{"formula": "Hg₃Cd₅S₇Se", "sg": "R3m", "case": "uniaxially strained by +4.5% along [0001]", "xc": "LDA", "total energy per atom referenced to zero strain [meV atom⁻¹]": 10.12, "stress along the uniaxial loading direction (positive for tension) [GPa]": 3.070}
{"formula": "NiFeSi₂O₆", "sg": "R3̄", "xc": "GGA-PBE", "lattice parameter a [angstrom]": 5.045, "length of lattice vector c [angstrom]": 14.79, "density ρ [g/cc]": 4.074, "mean distance to the closest neighbouring atom [angstrom]": 1.704, "distance from nickel to the closest atom in its first coordination shell [angstrom]": 2.116, "distance from Ni to its farthest first-shell neighbor [angstrom]": 2.116}
{"formula": "AlScLu₂O₆", "sg": "I4/m", "case": "under 4 GPa pressure", "xc": "r²SCAN", "volumetric change [%]": -1.966}
{"formula": "ZrHfSiGe", "sg": "Pmm2", "xc": "PET-OMat-S (machine-learned potential)", "remark": "without LO-TO splitting", "maximum zone-center phonon frequency (no LO-TO splitting) [1/cm]": 332}
{"formula": "InAlO₃", "sg": "R32", "xc": "GGA-PBE", "computed VBM–CBM gap [eV]": 2.57}
{"formula": "Hf₂SrBaO₆", "sg": "P4/mmm", "case": "strained +4.5% in shear between [110] and [001]", "xc": "GGA-PBE", "remark": "doubtful: the result may have an error that comes from the set-up or the analysis", "average electron effective mass [mₑ]": 0.48}
{"formula": "4H-SnS₂", "xc": "LDA", "polycrystalline shear modulus in the Voigt-Reuss-Hill approximation [GPa]": 26.87, "Young's modulus (Voigt–Reuss–Hill average) [GPa]": 66.40, "E − E(Fd3̄m) [meV atom⁻¹]": -8.12, "VRH Poisson's ratio": 0.236}
{"formula": "TiTaNb5Ru7", "sg": "Amm2", "xc": "GGA-PBE", "remark": "without LO-TO splitting", "maximum zone-center phonon frequency (no LO-TO splitting) [1/cm]": 264}
{"formula": "ZnS", "sg": "P63mc", "case": "started as P63mc (form 1)", "xc": "MACE-MPA-0 (machine-learned potential)", "formation energy [eV per atom]": -0.82, "experiment": "ZnS (sphalerite, F-43m): formation enthalpy -205.98 kJ/mol, or -1.0674 eV/atom (298.15 K)"}
{"formula": "ZrS₂", "sg": "Fm3̄m", "xc": "GGA-PBEsol", "lattice parameter a [angstrom]": 6.189, "density ρ [g/cc]": 4.353, "mean distance to the closest neighbouring atom [angstrom]": 2.680, "shortest Zr–X distance (X any atom) [angstrom]": 2.680, "experiment": "ZrS2 (C6 (CdI2 type), P-3m1): density 3.87 g/cm³ (298 K)"}
{"formula": "Ru₂TaTi", "sg": "P4/mmm", "xc": "r²SCAN+SOC", "remark": "doubtful: it includes the strain energy of another functional's geometry", "formation energy [eV per atom]": -0.61}
{"formula": "ordered Mn₃Sn₀.₅Ge₀.₅", "sg": "P4/mmm", "case": "uniaxially strained by +1.5% along [100]", "xc": "GGA-PBE", "remark": "not the ground state", "electronic density of states near the Fermi level (within about 0.2 eV) [states/eV per atom]": 1.027, "near-E_F spin polarization [%]": -2.52, "maximum site-projected spin moment [μ_B]": 2.223, "total energy per atom referenced to zero strain [meV atom⁻¹]": 1.162, "stress along the uniaxial loading direction (positive for tension) [GPa]": 2.200}